DFT results

slab model of the orthorhombic Pca21 HfO₂ (100) surface (free-standing, 2 cation layers), polar axis: c, adsorbed H₂O: 2 per face, cell area: 25 Å² by one-shot HSE06 on r2SCAN+rVV10 orbitals and geometries (remark: this method missed its lab check; sensitive to the arrangement of H; the k-mesh can miss a band edge) => ionisation energy (from the bulk band edge, mean of both faces) 6.85 eV
a free-standing (111) film of 6 cation layers cut from polar orthorhombic (Pca21) ZrO2, polar axis c, bare by r2SCAN+rVV10 (remark: the same calculation in HSE06 missed its lab check; the k-mesh can miss a band edge) => ionisation energy (from the bulk band edge, polarization's positive face) 6.52 eV, ionisation energy (from the bulk band edge, polarization's negative face) 8.35 eV
vacuum-separated Hf₀.₅Zr₀.₅O₂ (001) slab containing 6 cation layers and constructed from the monoclinic structure (space group P21/c), Hf planes alternating with Zr planes, H₂O coverage: 2 per 27 Å² cell on each face by HSE06 on r2SCAN+rVV10 geometries (remark: not checked against measurements; sensitive to the arrangement of H; the k-mesh can miss a band edge) => ionisation energy (face with the higher vacuum level) 7.23 eV, ionisation energy (face with the lower vacuum level) 6.98 eV, electron affinity (face with the higher vacuum level) 1.76 eV, electron affinity (face with the lower vacuum level) 1.51 eV, calculated band gap (counting any surface states) 5.47 eV